First-principles data

With optB86b-vdW, we obtain for a two-quintuple-layer α-In2Se3 slab with stacking sequence AcBbA-BcCaB and both tetrahedral sides adjoining the van der Waals gap (with +2% biaxial strain applied, stacking notation starts at the bottom, capitals mark anions) (remark: not checked against measurements; a layer's own planes slip at some shifts, so it may keep its form only by symmetry) a VBM energy with the top-side vacuum level set to zero of -6.536 eV and a CB edge position vs. top vacuum level of -6.084 eV.
With scalar-relativistic ωB97M-V, we obtain for an isolated pair of neutral Na and Se atoms (lowest electronic state found, relative to the separate atoms) (remark: not checked against measurements) an interatomic potential at 0.2 Å of 7181.5 eV, an interatomic potential at 0.25 Å of 4544.9 eV, an interatomic potential at 0.3 Å of 2979.9 eV, an interatomic potential at 0.35 Å of 2022.5 eV, an interatomic potential at 0.4 Å of 1417.2 eV and an interatomic potential at 0.45 Å of 1024.9 eV.
With HSE06 (relaxed in HSE06), we obtain for interstitial H in amorphous In-Ga-Zn oxide (In:Ga:Zn = 1:3:2) (168-atom sample no. 8, Fermi level at the conduction band minimum, against ½H2) (remark: a learned potential made the glass; not checked against measurements) a defect formation energy at the lowest-energy site, q = +1 of -0.66 eV and a defect formation energy at the lowest-energy site (q = -1, only the hydride counted for q = -1) of 0.37 eV.
With ωB97X-D3(BJ), we obtain for the gas-phase ligand exchange Ir(CH2CHCHCH2)Cp + AlH3 → IrH(CH2CHCHCH2) + AlH2Cp a ΔS of reaction at 1 bar and 298 K of 51.4 J/(mol K) and a ΔZPE_rxn of 0.8 kJ mol⁻¹.
With RPBE, we obtain for the hcp Ru(0001) / fcc Rh(111) junction (the lowest in energy of 3 small samples, listed from the bottom up, strained by up to 0.3%, close-packed rows parallel, with about 50% of the atoms exchanged at random between the two interfacial planes) (remark: the same calculation in r2SCAN missed its lab check; the mixing is imposed, and needn't be stable) a Wad (Rh on Ru, demixing energy included) of 4.22 J/m^2.
Calculations on an I atom (bonded to Ti, and to Ru of the surface) of intact adsorbed TiI4 on Ru(0001), with a quarter layer of O in hcp hollows (2×2) (coverage 0.99 per nm²) with RPBE ΔSCF on r2SCAN+rVV10 geometries (remark: its lab check passed, but had no case like this; partly dissociated, with a bond stretched by over 18%; at best metastable, as a reacted form is lower; a bond of the surface opens) yield a binding energy of the I 3d5/2 photoemission line (zero at the Fermi level, calibrated using one measured line) of 619.41 eV.
With HISS, we obtain for an O vacancy near the interface of nitrided SiO2 on the polar faces of 4H-SiC (0.9 Å into the amorphous SiO2 from interface 1, the Si face, (0001), of 4H-SiC against nitrided SiO2, at a site bonded to 2 Si) (remark: one site in one model; a metastable level in HSE06; the same calculation in HSE06 missed its lab check) a (+2/+1) charge transition level above the VBM of 4H-SiC of 0.80 eV and a (+1/0) charge transition level above the VBM of 4H-SiC of 0.34 eV.
Calculations on BCl3 adsorbed on clean cubic TaN(100) (distorted) (intact molecule, surface coverage 0.65 nm^-2) with rev-vdW-DF2 (remark: the same calculation in r2SCAN+rVV10 missed its lab check; distant slab atoms move, so it may depend on the cell's size; the thin slab distorts; the surface is metastable, as it has a lower form; a bond of the surface opens) yield an E_ads (negative for stable adsorption) of -2.59 eV.
With DFT-r2SCAN, we obtain for an In atom (bonded to 6 O; 3.98 Å from the defect) at an O vacancy (charge +2; the missing O was bonded to 1 In, 1 Ga and 2 Zn; nearest metals Zn at 2.3 Å, In at 2.7 Å, Zn at 2.7 Å, Ga at 2.9 Å and Ga at 3.3 Å) in amorphous mixed oxide of indium, gallium and zinc in the atomic proportions 3:1:2 (remark: such values missed their lab check, which had only other elements; a learned potential made the glass) a ¹¹⁵In quadrupolar coupling constant C_Q of 307 MHz and a ηQ of 0.76.
Calculations on a single hafnium atom on the (100) face of copper with transition-state theory on RPBE with r2SCAN+rVV10's prefactor (remark: the same calculation in r2SCAN+rVV10 missed its lab check on barriers) yield a single-path hopping rate in the most favorable direction at 25 °C of 2100 s⁻¹, a single-path hopping rate in the most favorable direction at 100 °C of 130000 s⁻¹, a single-path hopping rate in the most favorable direction at 250 °C of 1.5e+07 s⁻¹ and a single-path hopping rate in the most favorable direction at 400 °C of 2e+08 s⁻¹.
Calculations on the reaction PH2(tBu) → PH2* + tBu* (opening one of the surface's Si-O bonds; PH2(tBu) = (tert-butyl)phosphine) on dried amorphous SiO2, with strained, exposed Si and 1.4 free OH per nm² (1.45 nm² cell, gas at 10 Pa) with transition-state theory on ωB97M-V//r2SCAN+rVV10 (remark: r2SCAN+rVV10 missed its lab check on sticking probabilities; one patch of a glass that a learned potential made; the slab has a lower form; with estimated vibrations) yield a log10 of the rate constant from the adsorbed state in s⁻¹ at 250 °C of -6.8.
Calculations on an O atom (bonded to 1 In, 1 Ga and 1 Zn at 1.88 to 2.09 Å) in amorphous mixed oxide of indium, gallium and zinc in the atomic proportions 2:1:2 (defect-free, melt-quenched sample 2) with HSE06 on r2SCAN geometries (remark: such values missed their lab check; a learned potential made the glass) yield a ¹⁷O NMR quadrupolar coupling parameter C_Q of 4.88 MHz.
Calculations on the gas-phase reaction ZrCp(OMe)3 → ZrCp(OMe)2 + OMe with r2SCAN-D4//PBE0-D3(BJ) (remark: not checked against measurements) yield a bond dissociation enthalpy at 298 K of 422.6 kJ mol⁻¹.
With HSE06 on r2SCAN geometries, we obtain for a Ga atom (bonded to 5 O at 1.86 to 2.24 Å) in a-Ga2O3 (defect-free, melt-quenched sample 2) (remark: such values missed their lab check; a learned potential made the glass) a nuclear quadrupole coupling constant C_Q of ⁷¹Ga of 10.7 MHz.
Calculations on an inhibitor layer of (dimethylamino)trimethylsilane (bound by SiMe3(NMe2) → SiC5H14N* + ½ H2) on bare TiN(100) (1.78 nm² cell) with r2SCAN+rVV10 (remark: this method missed its lab check on layers' densities and losses; its electronic state is in doubt; this layer may not form) yield a reaction energy per added molecule from 0 to 0.6 per nm² of -0.99 eV, a reaction energy per added molecule from 0.6 to 1.1 per nm² of -1.11 eV, a reaction energy per added molecule from 1.1 to 1.7 per nm² of -0.98 eV, a reaction energy per added molecule from 1.7 to 2.2 per nm² of -0.88 eV and a reaction energy per added molecule from 2.2 to 2.8 per nm² of 1.55 eV.
Calculations on the gas-phase dissociation AgCl(CNMe)⁺ → Ag(CNMe) + Cl⁺ (CNMe: methyl isocyanide) with ωB97M-V//ωB97X-D3(BJ) (remark: not checked against measurements) yield a dissociation energy (T = 0 K) of 8.52 eV.
Calculations on the aqueous ligand substitution [GeF2(OH)3]⁻ + HF → [GeF3(OH)2]⁻ + H2O with r2SCAN-D4/SMD//B3LYP-D4 with 12 explicit outer waters (remark: not checked against measurements, and ωB97M-V/SMD's mean absolute error on binding constants is 1.8 log units) yield a log K at 25 °C of 2.5.
With ωB97M-V//ωB97X-D3(BJ), we obtain for gaseous Zr(OtBu) (name: (tert-butoxo)zirconium) a Zr 4d character of the added electron's orbital in the geometry-optimised anion of 96 % and an rms radius of the anion orbital holding the extra electron after geometry relaxation of 1.5 Å.
With PBEsol + Kubo-Greenwood, we obtain for randomly distributed substitutional Ni on Al sites in Ni2Al3 in P-3m1, No. 164 (Al-site fraction 5%, overall site fraction 3.0/100, no phonons, direction-averaged) (remark: not checked against measurements; over 15% unsure, as the sampled cells differ) a ρ0 of 37.8 μΩ-cm and a ρ_res/c (c = defect concentration) of 13 μΩ cm per % of sites.
Calculations on W(110) with adsorbed CH3NHC with r2SCAN+rVV10//rev-vdW-DF2 (remark: the same calculation in rev-vdW-DF2 missed its lab check) yield a formation energy referenced to gas-phase CH4, NH3 and H2 of 0.99 eV.
With ωB97M-V//ωB97X-D3(BJ), we obtain for the gas-phase dissociation TaCl3(OMe) → TaCl2(OMe) + Cl (remark: not checked against measurements; spin-contaminated) a BDE at 0 K of 4.21 eV.
Calculations on a copper atom occupying an indium lattice site (Cu_{In}) in bixbyite In2O3 in Ia-3, No. 206 (charge +1, spin 3/2, on the In site with 6 O at a mean 2.18 Å, about C1 symmetry, nucleus: O with 1 Cu at 2.07 Å and 3 In at 2.18 to 2.26 Å, 2.07 Å from the atom with the most spin) with r2SCAN on HSE06 geometries (remark: the ground state is unsure; in a test radical the isotropic part was over 25% off the all-electron value) yield an isotropic hyperfine parameter a for ¹⁷O of -19.4 MHz and a uniaxial hyperfine constant b of the oxygen-17 nucleus (A∥ = a + 2b) of -8.08 MHz.
Calculations on the Ba–Lu pair (neutral atoms, isolated) (lowest electronic state found, relative to the separated-atom limit) with scalar-relativistic Hartree-Fock (remark: not checked against measurements) yield an interatomic potential at 0.9 Å of 480.2 eV, an interatomic potential at 1 Å of 312.6 eV, an interatomic potential at 1.1 Å of 207.8 eV, an interatomic potential at 1.2 Å of 141.0 eV, an interatomic potential at 1.3 Å of 96.60 eV and an interatomic potential at 1.4 Å of 67.24 eV.
Calculations on an O atom (bonded to 2 Al at 1.83 to 1.89 Å and 1 La at 2.39 Å; bonded to the added La; 4.2 Å into the amorphous Al2O3 from the electrode's outer plane) at La on Al's site (3.6 Å into the amorphous Al2O3 from the electrode's outer plane) in a stack of a-Al2O3 between two TiN(001) contacts (5.2 extra O/nm²) with r2SCAN ΔSCF (remark: atoms' shifts narrowly missed their lab check; one small model of the interface; the stack has a lower, rebuilt form; includes a wider rearrangement of the stack; atoms move off their sites; the shift's zero is unsure by a few tenths of an eV) yield an O 1s core-level shift relative to the mean binding energy 3 to 5.5 Å from the metal in defect-free amorphous Al2O3 of -0.91 eV.